Calculated properties

* C10H16MgO14 (space group P2/m): r2SCAN + SOC valence spin splitting 0.00 meV, valence spin splitting coefficient α 0.00 eV Å, conduction spin splitting 0.00 meV, conduction spin splitting coefficient α 0.00 eV Å
* NaCmSe2 (space group R-3m): r2SCAN+rVV10 distance to the next valence band of its spin 0.00 eV
* Mg2Ag5In5 (space group Pmmm): r2SCAN mean Bader basin volume (Mg) 11.8 Å³, mean Bader basin volume (Ag) 24.5 Å³, mean Bader basin volume (In) 25.2 Å³
* monoclinic K2Na3At5 (space group C2/m): r2SCAN+rVV10 calculated least direct gap 3.07 eV, calculated band gap with spin-orbit coupling 2.29 eV, calculated least direct gap with spin-orbit coupling 2.29 eV
* ScB9N (space group R-3m): r2SCAN field gradient Vzz (Sc) -1.77 ×10²¹ V/m², field gradient's asymmetry (Sc) 0.00, quadrupole coupling size (Sc) 9.39 MHz, highest NQR line (Sc) 2.01 MHz, field gradient Vzz (N) -4.68 ×10²¹ V/m², field gradient's asymmetry (N) 0.00
* hexagonal HfZrSbAs (space group P63mc): r2SCAN bulk modulus 117 GPa
* tetragonal Sr2Cu4GaGe3 (space group P-4m2): r2SCAN colour CIELAB (L*) 82, colour CIELAB (a*) -4, colour CIELAB (b*) 28, colour CIELAB (C*) 28
* tetragonal TlIBr (space group I4/mmm): r2SCAN shifted to the HSE06 gap + SOC calculated onset above band gap 0.36 eV, onset of direct absorption at 10 per μm 2.67 eV, direct absorption at 589 nm 0.00 per μm, efficiency of an ideal solar cell 0.5 μm thick by direct absorption 12.6 %
* trigonal CsPu(PO4)2 (space group P-3): r2SCAN+U magnetisation 0.17 T
* monoclinic CaCuCrTe3 (space group P21/m): r2SCAN+rVV10 formation energy -0.80 eV/atom
* Ag7Sb (space group Fm-3m), 121Sb Mössbauer spectrum: r2SCAN isomer shift against InSb (Sb) -1.58 mm/s, quadrupole coupling (Sb) 0.00 mm/s
* LuInBr6 (space group C2): r2SCAN+rVV10 quadrupole coupling size (In) 8.19 MHz, highest NQR line (In) 1.35 MHz